[r2SCAN+rVV10] YSO (#64): volume = 16.4 Å³/atom
[GGA-PBEsol] Pt₃Ge₂ (#164), cell parameters taken from Rh₃Ge₂: resistivity times mean free path, ρλ (along c) = 8.661 10⁻¹⁶ Ω m²